[transition-state theory on HSE06-D3(BJ)//r2SCAN+rVV10] methylated amorphous SiO2 (a model of SiOCH), with 2.8 Si-CH3 and 1.4 OH per nm², reaction Ru(dmbd)(CO)3 → Ru(dmbd)(CO)2* + CO (Ru(dmbd)(CO)3 = tricarbonyl(2,3-dimethylbutadiene)ruthenium) at a full inhibitor layer of bis(dimethylamino)dimethylsilane (bound by SiMe2(NMe2)2 + H* → SiC4H12N* + C2H7N; 0.7 per nm²), 1.45 nm² cell, gas at 10 Pa (remark: not checked against measurements; from a constrained structure, not a true saddle; one patch of a glass that a learned potential made; the constraint may raise the top; the slab may have a lower form; the true top may be higher; with estimated vibrations): log10 of the rate constant of the reaction from the adsorbed state in s⁻¹ (250 °C) = -15.1
[r²SCAN] monoclinic Ga₂O₃, hydrogen interstitial (Hᵢ), q = +1, point group Cs: bond length H-O (at the defect) = 1.062 Å, distance H···O (to the nearest acceptor that the defect's H faces) = 1.415 Å, net spin moment = 0 μB
[rev-vdW-DF2] boron-assisted abstraction MoO₂Cl₂* + B* → MoO₂Cl* + BCl* on Mo(110) precovered with 23.2 B per nm², slab area 1.12 × 10⁻¹⁴ cm² per cell (remark: the barrier may be far too high, as the path may not begin at the reactant's lowest pose): Mo-Cl distance in the transition state (breaking bond) = 2.42 Å, Cl-B distance in the transition state (forming bond) = 2.01 Å, magnitude of the transition state's imaginary frequency (rigid slab) = 37 cm-1, net Bader charge on the adsorbate in the transition state = 0.40 e, zero-point correction to the forward barrier = -0.06 eV
[r2SCAN+rVV10] Hf₀.₅Zr₀.₅O₂ (Pca2₁) doped with Ce at 12.5% of the cation sublattice, (111) film, +2% epitaxial strain, one Hf₁₄Zr₁₄Ce₄O₆₄ SQS supercell: effective coordination number of O = 3.3, mean bond length of O = 2.163 Å
[scalar-relativistic Hartree-Fock] two-atom system of uncharged Ru and Bi in free space, lowest state found, head-on (180° c.m. scattering), c.m. energies (remark: not checked against measurements): distance of closest approach (at 300 eV) = 1.014 Å, distance of closest approach (at 1000 eV) = 0.757 Å, distance of closest approach (at 3000 eV) = 0.554 Å
[r2SCAN molecular dynamics] (0001) surface of graphite, one impact of a neutral 5 eV Ar atom, incidence angle 45° from the surface normal, impact parameters 1.26 and 0.43 Å to two top-layer C atoms, slab at 0 K (remark: not checked against measurements; one trajectory, not a mean): number of the slab's bonds left broken = 0.00
[harmonic transition-state theory on optB88-vdW//rev-vdW-DF2] elementary step Ta(N(CH₃)₂)(NH₃)* → Ta(NH₃)* + N(CH₃)₂* over ε-TaN(101̄1) with N termination (remark: the same calculation in rev-vdW-DF2 missed its lab check on barriers): log10 of the forward rate constant in s⁻¹ (200 °C) = 3.8, log10 of the forward rate constant in s⁻¹ (300 °C) = 5.3, log10 of the forward rate constant in s⁻¹ (400 °C) = 6.4, log10 of the backward rate constant in s⁻¹ (300 °C, per site at unit coverages) = 6.0
[r²SCAN] an extra Mo atom in amorphous Ta2O5, charge +3, Fermi level at mid-gap, mean over cells' lowest sites (remark: not checked against measurements; a learned potential made the glass): solution energy (against bulk Mo) = -0.89 eV, solution energy (against a free Mo atom) = -6.50 eV
[rev-vdW-DF2] surface reaction CH₃C(CH)OH_ads → CH₃C(CH)O_ads + H_ads on single-crystal Ru(101̄5) (remark: this method missed its lab check): activation barrier from the adsorbed reactant = 0.46 eV
[B2GP-PLYP-D3(BJ)//ωB97X-D3(BJ)] gas-phase DEA channel GeH₂(CH=CH2) + e⁻ → GeH₂⁻ + C₂H₃ (remark: not checked against measurements): thermochemical threshold energy at 0 K = 1.59 eV
[ωB97M-V/SMD//B3LYP-D4] acidic B–O hydrolysis by H₃O⁺(aq) in borosilicate glass modeled as the BF₂–OSi(OH)₃ cluster, 3 additional explicit H₂O, etchant at 1 mol L⁻¹, associative reaction path (remark: this method missed its lab check; rough, as its top isn't a saddle; a lower path may exist; probably too high, as the hydronium must stay beside the bond): Gibbs energy barrier at 25 °C (largest rise from the reactants or any minimum reached first) = 45.6 kJ/mol, log10 of the Eyring rate per bond in s⁻¹ (25 °C, 1 mol/L of etchant) = 4.8, log10 of the second-order Eyring rate constant per bond in L mol⁻¹ s⁻¹ (25 °C, dilute limit) = 4.8
[r²SCAN] substitutional nitrogen impurity (N_O) in amorphous InGaZnO₄, where the host O had one 1.91 Å bond to Ga and three bonds to In of 2.14, 2.26 and 2.33 Å (remark: a learned potential made the glass; not checked against measurements, and a related check on crystals missed; the RPA puts such levels lower in energy; one site in one model): transition level below conduction band (+1/-1) = 0.99 eV
[r2SCAN on HSE06 geometries] HfO2 (Pca21), vacancy of Hf next to a vacancy of O, charge -1, spin 1/2, on the O site with 3 Hf at a mean 2.10 Å, about C1 symmetry, nucleus: O with 3 Hf at 2.08 to 2.71 Å and 1 O at 2.22 Å, with the most spin (remark: this charge is never the stable one; the electron may be partly the host's own): quadrupole coupling eQVzz/h of ¹⁷O = -10.3 MHz, net spin on the atom (in its Voronoi cell) = 0.648 electrons
[r²SCAN] HfSiO4 (I41/amd), Y on Hf's site next to interstitial H, charge 0, C1 symmetry, local vibrational mode: the 4th highest of 4, a bend or wag of H across its bond to O, in a phonon gap (remark: its lab check passed, but had no case like this): isotope shift of the harmonic wavenumber (¹⁸O in place of ¹⁶O at an O 0.99 Å from the defect's H) = -14.0 cm-1
[HSE06 ΔSCF on r2SCAN+rVV10 geometries] pristine monoclinic ZrO₂(1̄11), O atom (bonded to Mo) of intact adsorbed MoO2Cl2, adsorption density 0.75 nm⁻² (remark: not checked against measurements; at best metastable, as a reacted form is lower): core-level O 1s binding-energy shift (relative to O bonded to Mo in gaseous MoO2Cl2) = -2.41 eV
[r2SCAN (VASP)] Al (Fm3̄m, #225), substitutional Se on the Al site at the (111) intrinsic stacking fault, relative to the bulk site (remark: not checked against measurements; a lower structure may be missing): site energy (1.2 Å from the fault's middle, in hexagonal stacking) = -0.148 eV, site energy (3.5 Å from the fault's middle, in cubic stacking) = -0.036 eV, site energy (5.8 Å from the fault's middle, in cubic stacking) = -0.022 eV, site energy (10.4 Å from the fault's middle, in cubic stacking) = 0.020 eV
[a collision-limit estimate on ωB97M(2)//PBE0-D3(BJ)] gas-phase reaction B(CH2Ph)Cl2 → BCl2 + CH2Ph (remark: not checked against measurements): log10 of an upper bound on the high-pressure rate constant in s⁻¹ (200 °C) = -23.9, log10 of an upper bound on the high-pressure rate constant in s⁻¹ (300 °C) = -16.2, log10 of an upper bound on the high-pressure rate constant in s⁻¹ (400 °C) = -10.9
[r2SCAN with HSE06 band edges + a polaron self-interaction correction] MgAl₂O₄ spinel (Fd3̄m, #227), barium replacing magnesium (Ba_Mg): zero phonon line (electron capture at charge +1) = 5.61 eV, relaxation energy (electron capture at charge +1) = 1.07 eV, mean phonon energy (electron capture at charge +1) = 80 meV, lower bound on the Huang Rhys factor (electron capture at charge +1) = 13.5, classical barrier to nonradiative capture (electron capture at charge +1) = 4.81 eV, emission width at 300 K (electron capture at charge +1) = 0.72 eV
[DD-PBE0 on HSE06 geometries] HfZrO₄ (Pc, #7), nitrogen interstitial (Nᵢ), polar orthorhombic phase, Hf and Zr in alternate (001) planes, charge -2, spin 1/2, about C1 symmetry, nucleus: N with 1 O at 2.05 Å, 2 Zr at 2.11 to 2.27 Å and 2 Hf at 2.11 to 2.46 Å, part of the defect and with the most spin (remark: this charge is never the stable one): isotropic ¹⁴N hyperfine coupling a = 18.2 MHz, axial ¹⁴N hyperfine coupling b (A∥ = a + 2b) = 31.1 MHz, quadrupole coupling eQVzz/h of ¹⁴N = 4.65 MHz, net spin on the atom (in its Voronoi cell) = 0.635 electrons
[r2SCAN-D4//ωB97X-D3(BJ)] gaseous Fe(NO), name: nitrosyliron (remark: the doublet is spin-contaminated, so the true gap may differ much; a ground state's spin is unsure): electronic energy of the doublet relative to the quartet = 0.07 eV
[LAK] NiAs-type NiBi (P6₃/mmc, #194), r²SCAN geometry: mean Fermi velocity = 7.55 ×10⁵ m/s
[CCSD(T)//ωB97X-D3(BJ)] the gas-phase dissociative electron attachment e⁻ + BCl3(NCMe) → BCl3⁻ + MeCN, NCMe: acetonitrile (remark: not checked against measurements): thermochemical threshold energy at 0 K = -0.19 eV
[r2SCAN+rVV10//rev-vdW-DF2] loss of one Br atom from adsorbed Al(CH₃)₃Br to the surface, forming Al(CH₃)₃* and Br*, on Al-terminated Al₃Ta(110) (remark: this method puts whole depositions too far uphill): reaction energy (each species adsorbed separately) = -0.61 eV
[RPBE//rev-vdW-DF2] NH₃ adsorbed on the Rh(111) surface with 1.3 preadsorbed Cp ligands per nm², slab area 1.57 × 10⁻¹⁴ cm² per cell (remark: the same calculation in rev-vdW-DF2 missed its lab check on clean surfaces; the clean surface's cell may differ in width): change in adsorption energy from the clean surface (positive if weaker) = 0.17 eV
[r2SCAN on r2SCAN+rVV10 geometries] OSG (SiCOH) with one methyl group per Si atom (modeled as Si₂₂C₂₂O₃₃H₆₆), reaction Si-CH3 + HF → Si-F + CH4 of one molecule with one Si-CH3 bond, site selected as typical, Si–C distance 1.84 Å, first shell of 3 O and 1 C for the attacked Si, 3 H and 1 Si for the leaving C, Si–C–neighbor angles 109°, 111°, 113° (remark: barely checked against measurements; the glass is a bond-switching model; probably about 0.2 eV too low, to judge by coupled cluster on molecules): transition-state energy (relative to the free gas and the empty glass) = 1.54 eV, activation barrier (from the molecule's lowest state beside the bond) = 1.87 eV
[RPBE] RuSi (Pm-3m), F on Ru's site (remark: not checked against measurements): formation energy relative to that of F's most stable site (extreme Ru-rich limit, where a native defect costs no energy) = 1.03 eV, formation energy relative to that of F's most stable site (extreme Si-rich limit, where a native defect costs no energy) = 0.00 eV, formation energy relative to that of F's most stable site (chemical potentials midway between their two extremes) = 0.00 eV
[optB88-vdW//rev-vdW-DF2] reaction Al(CH₃CH(CH₂)CH₃)Cl₂* → AlCl₂* + CH₃CH(CH₂)CH₃* on Al/Sc-terminated Al₃Sc(111) (remark: the same calculation in rev-vdW-DF2 missed its lab check): activation barrier from the adsorbed reactant = 0.90 eV, energy of the transition state relative to the gas-phase reactant = -1.08 eV
[r2SCAN+rVV10] freestanding HfO₂ membrane with (101) faces and 6 cation layers, derived from the tetragonal P42/nmc polymorph, indexed on a 3.6 × 3.6 × 5.2 Å cell, bare, doped with 1 Ta for Hf and 1 N for O per 45 Å² cell, dopants in the outermost cation layer (remark: not checked against measurements; the doped film is only metastable): mean effective coordination number of Ta = 5.5, mean bond length of Ta = 1.998 Å, mean Bader charge of Ta = 2.92 e, mean number of cations bound to N = 4, mean bond length of N = 2.180 Å, mean Bader charge of N = -1.66 e
[ωB97X-D3(BJ)] reactant complex of the gas-phase reaction HfCpCl3 + SiH3OSiOSiH3 → Hf(SiCl(OSiH3)2)CpCl2, singlet; second reactant: a molecular model of a twofold Si, which is a silylene; surface modeled: silica: entropy at 298 K and 1 bar relative to the separated reactants = -220.2 J/(mol K), Hf-O distance (additional bond between the two reactants) = 2.19 Å, Hf-O Mayer bond order (additional bond between the two reactants) = 0.42, total Hirshfeld charge on the first reactant's atoms = 0.07 e
[r²SCAN] an O vacancy with added 2 H near the interface of amorphous Al2O3 on amorphous InGaZn4O7, 1.0 Å into the amorphous InGaZn4O7 from interface 1 (remark: one site in one model; a lower structure may be missing; not checked against measurements): binding energy (positive if bound) relative to 2 free H atoms (charge +2 before and after) = 5.32 eV
[RPBE//rev-vdW-DF2] AlH₂(CH₃CH(CH₃)O) on the Al-terminated Al₃Ti(110) surface (remark: the same calculation in rev-vdW-DF2 missed its lab check): adsorption energy (negative if bound) = -1.58 eV, formation energy (against Al(s), CH4(g), H2O(g) and H2(g)) = 1.17 eV
[r2SCAN-D4/SMD//B3LYP-D4 with 12 explicit outer waters] reaction [Ni(C₆H₅O₂)(H₂O)₄]⁺(aq) ⇌ [Ni(C₆H₄O₂)(H₂O)₄](aq) + H⁺(aq), ligand, in any protonation state: catecholate (remark: the same calculation in ωB97M-V/SMD missed its lab check; the method's mean absolute error on like measurements is 2.6 log units): pKa at 25 °C = 0.9